Computed values

Calculations on the (100) face of AlAg (space group C2/m) (thickness t = 8.2 Å) with r2SCAN meta-GGA yield a work function of 4.41 eV. With DFT (PBEsol), we obtain for the (0001) face of Al2Pt3 (space group P63/mmc) (thickness t = 19.4 Å) a work function of 4.92 eV. Calculations on the (100) surface of LaPt2B2C (space group I4/mmm) (3.8 Å film) with DFT (PBEsol) yield a work function of 4.09 eV. With MVS, we obtain for the (100) surface of AuIn8Bi2 (space group C2/m) (8.5 Å film) a work function of 3.73 eV.